Computed values

Calculations on AgCuAl2S4 (space group I-4) with GGA-PBE yield a C13 of 60.81 GPa, a C33 of 95.71 GPa, a C44 of 35.54 GPa, a Hill-averaged Poisson ratio of 0.331, a polycrystalline longitudinal sound velocity of 5.448 km s⁻¹ and an aggregate shear-wave velocity V_S of 2.735 km s⁻¹.
Calculations on Cu2CdTiS4 (space group I-42m) (-2.25% (110) biaxial strain, out-of-plane dimension fixed) with GGA-PBEsol yield a mean nearest-neighbour distance of 2.269 Å, a d_min(Cd–first shell) of 2.473 Å and a maximum distance from Cd to its first-shell neighbors of 2.476 Å.
With PW91, we obtain for Co2MoVAs4 (space group P-6m2) a cell volume per atom of 15.2 Å^3/atom.
With rev-vdW-DF2, we obtain for Sn6C5Ge (space group P3m1) (remark: doubtful: the average over energy may be far from the value at the Fermi level itself, and can even change the other way) a density of states N(E) averaged over approximately E_F ± 0.4 eV of 0.183 states/eV per atom.
With GGA-PBE, we obtain for a 2D form of ordered Sn0.5Ge0.5S2 (uniaxially strained in-plane by +2%, normal to a shortest lattice vector, remaining dimensions unchanged) an ionization potential of 6.58 eV.
With PBEsol+D3(BJ), we obtain for cassiterite (stannic oxide) a computed E_gap of 0.58 eV. In experiments on SnO2 (P42/mnm), the band gap is 3.5 eV (n-type electrode).
Calculations on AgPdMn2As2 (space group P-4m2) with GGA-PBEsol (remark: not the ground state) yield a mass density of 8.190 g/cm³, a mean nearest-neighbour distance of 2.560 Å, a unit-cell parameter a of 3.846 Å, a c of 6.497 Å and an average distance from the Pd site to its 12 nearest neighbors of 2.760 Å.
With GGA-PBE, we obtain for Cd2Sc2InGaO8 (space group C2/m) a computed minimum direct band gap of 1.893 eV.
With rev-vdW-DF2, we obtain for Zn2Si2S3Te3 (space group C2/m) an average distance from the Zn site to its 6 nearest neighbors of 2.685 Å.
With r2SCAN+rVV10, we obtain for Cs2NaSbCl6 (space group P4/mmm) (P4/mmm-ordered, unlike-pair fraction 33%) (remark: doubtful: it includes the strain energy of another functional's geometry) an energy per atom referenced to the Fm-3m atomic arrangement of 69.86 meV/atom.
Calculations on cubic perovskite magnesium metatitanate with GGA-PBE yield a lowest optical-branch frequency at the BZ center (negative for an imaginary mode) of -249.8 cm-1, an average electronic part of the relative permittivity of 6.417, a n_avg (long-wavelength limit, mean over directions) of 2.533 and a birefringence (n_e − n_o) of 0.000. Measurements on MgTiO3 (geikielite (hexagonal), R-3) find a refractive index of 2.19 (mean index).
With WC, we obtain for Mg2HgSeTe2 (space group P3m1) a harmonic average of the effective mass of holes over crystal directions of 0.196 m_e, a Voigt–Reuss–Hill shear modulus of 12.23 GPa, a VRH Young's modulus of 33.41 GPa, a C11 of 65.25 GPa and a C12 of 34.34 GPa.